Simulation summary

crystal; space group; case; method; distance from the Pd atom to its nearest neighbour, Al (charge +1) [Å]; distance from the Pd atom to its nearest neighbour, Al (charge 0) [Å]
cubic Al4AsSb3; P-43m, no. 215; point defect Pd_i, atomically ordered alloy; DD-RSH-CAM; 2.74; 2.49